{"formula": "V at the coincidence interface of Cu(111) with Ti-terminated TiN(111)", "case": "substituting on the most open Cu site, one solute atom per 0.66 nm², matched at 4:3 surface cells, rotated by 30°, TiN strained by -2.4% and -2.4%", "xc": "r2SCAN", "remark": "not checked against measurements; an idealized interface, with no sites tried inside the TiN", "segregation energy relative to a substitutional site in bulk Cu (negative = favorable segregation) [eV]": -0.43}
{"formula": "ferroelectric Pca2_1 Hf0.5Zr0.5O2(001) film sandwiched between W(110) electrodes under short-circuit conditions", "case": "8 cation planes thick, ordered alloy, bcc W strained to fit the film, abrupt single-domain model, polarization counted from cubic fluorite, with Mg in place of all the outermost cations and 1 O removed for each outermost cation at its top interface, polarized away from the top interface", "xc": "RPBE on r2SCAN+rVV10 geometries", "remark": "not checked against measurements; the film became distorted at an interface", "top-contact Schottky barrier for electrons minus that of the stoichiometric contact [eV]": 1.12}
{"formula": "c-BN:O (F-43m) with O_N on 1.56% of N sites, 1.3×10²¹ cm⁻³", "case": "neutral dopants arranged periodically, fixed undoped r2SCAN cell, without spin-orbit interaction", "xc": "r2SCAN", "remark": "not checked against measurements", "EF relative to the CB edge (undoped host, rigid bands, equal number of added electrons) [eV]": 0.480, "Fermi-level DOS of the undoped crystal in the rigid-band approximation (RBA) at the same electron density n [per eV per cm³]": 4.4e+21}
{"formula": "gas-phase conversion of ScBr2F to ScBrF2 via protonolysis by HF with release of HBr", "xc": "collision-limit rate theory on ωB97M-V//ωB97X-D3(BJ)", "remark": "this method missed its lab check on rates; no saddle was found, and the real rate may be far lower", "log10 rate constant (upper bound, cm3 molecule-1 s-1, 100 °C, high-P limit)": -9.3, "log10 rate constant (upper bound, cm3 molecule-1 s-1, 200 °C, high-P limit)": -9.2, "log10 rate constant (upper bound, cm3 molecule-1 s-1, 300 °C, high-P limit)": -9.2, "log10 rate constant (upper bound, cm3 molecule-1 s-1, 400 °C, high-P limit)": -9.2}
{"formula": "cyclo[CCH2CH2CHCHCH2CH2CH]* → cyclo[CCH2CH2CHCHCH2CHCH]* + H* on Rh(100)", "xc": "optB88-vdW//rev-vdW-DF2", "remark": "the same calculation in rev-vdW-DF2 missed its lab check", "transition-state energy relative to the adsorbed reactant [eV]": 0.16}
{"formula": "Ti(NMe2)4 adsorbed on bare Ta(110)", "case": "coverage 0.81 per nm², intact", "xc": "rev-vdW-DF2", "shortest N-Ta bond length between adsorbate and surface [Å]": 2.22}
{"formula": "amorphous phase of In-Ga-Zn-O with 5:1:6 cation stoichiometry", "case": "O atom (bonded to 3 In and 1 Zn; 3.81 Å from the defect) at an O vacancy holding one H (charge -1; as H on metal; the missing O was bonded to 2 In and 1 Ga; nearest metals Ga at 1.6 Å, In at 1.7 Å, In at 2.4 Å, Zn at 3.3 Å and Zn at 3.7 Å)", "xc": "LAK on r2SCAN geometries", "remark": "such values missed their lab check; a learned potential made the glass; it may ionize in a larger cell; metals trap two of the electrons, and in HSE06 such forms are almost never as stable as charge +1", "C_Q (e²qQ/h) of ¹⁷O [MHz]": 1.73}
{"formula": "α-cristobalite SiO2(101) with 4.9 Cl per nm²", "case": "one impact of a neutral 25 eV Ar atom, incident along the normal, aimed at a point 0.1 Å from the highest Si atom, on a line that passes 0.79 Å from Cl 1.9 Å above the top and 0.10 Å from Si at the top, slab at 0 K, depths below the host's highest atom, negative above it", "xc": "r2SCAN molecular dynamics", "remark": "one trajectory, not a mean", "total kinetic energy of the slab atoms after 40.1 fs [eV]": 15.57, "total kinetic energy of the slab atoms after 51 fs [eV]": 13.41, "total kinetic energy of the slab atoms after 74.7 fs [eV]": 7.58, "total kinetic energy of the slab atoms after 131 fs [eV]": 8.75, "total kinetic energy of the slab atoms after 242 fs [eV]": 7.77, "total kinetic energy of the slab atoms after 315.5 fs [eV]": 5.96}